DFT results

substitutional nitrogen (N_O) near the interface in an amorphous Al2O3-on-InGa3Zn2O8 stack, both layers amorphous, d_int = 6.3 Å (in a-InGa3Zn2O8, from interface #1) / TASK (remark: one site in one model; the glass itself may hold the carrier; includes a wider rearrangement of the stack; an unsure charge correction; the same calculation in HSE06 missed its lab check) / transition level above valence band of amorphous InGa3Zn2O8 (+4/-1): 1.87 eV
substitutional Sn on an Ga site with added H near the amorphous HfO2/amorphous InGa3Zn2O8 interface, d_int = 1.2 Å (in a-InGa3Zn2O8, from interface #1) / TASK (remark: one site in one model; one charge is only metastable; the glass itself may hold the carrier; includes a wider rearrangement of the stack; its depth differs with its charge; the same calculation in HSE06 missed its lab check) / transition level above valence band of amorphous InGa3Zn2O8 (+2/0): 3.26 eV